Simulation summary

[r²SCAN] Sc32AuSb31 [Im-3m] (remark: the magnetic order is undecided): net moment = 0.1 μB per atom
[HSE] SrLaFeO4 [I4mm]: net moment = 0.0 μB per atom
[HSE06+D3] Cs3Ag2F6 [C2/c] (remark: the magnetic order is undecided): net moment = 0.1 μB per atom
[r²SCAN] BeGeN2 [Pna21]: net moment = 0.0 μB per atom
[r²SCAN+rVV10] Hg2BeTe3 [Cc]: net moment = 0.0 μB per atom
[r²SCAN+U] GdNi7O12 [Im-3] (remark: the magnetic order is undecided): net moment = 0.7 μB per atom
[r²SCAN+rVV10] HgC3N2H6Cl2 [Fddd]: net moment = 0.0 μB per atom
[r²SCAN] BiCuS [P1]: net moment = 0.0 μB per atom